transition-state theory on r²SCAN+rVV10 (no better than guessing on published processes) gives the initial uptake of tricarbonyl(2,3-dimethylbutadiene)ruthenium with no inhibitor on bare TiC(100) versus methylated amorphous SiO2 (a model of SiOCH), with 2.8 Si-CH3 and 1.4 OH per nm² (under 10 Pa of precursor) (remark: this method missed its lab check on sticking probabilities; first steps on ideal surfaces, not a film's selectivity; one patch of a glass that a learned potential made; the slab may have a lower form; this approach missed its lab check on selectivity; uptake on SiOCH may be too low; uptake on TiC(100) may be too high) a log₁₀ of the uptake selectivity ratio, TiC(100) over SiOCH, at 150 °C of 13.3.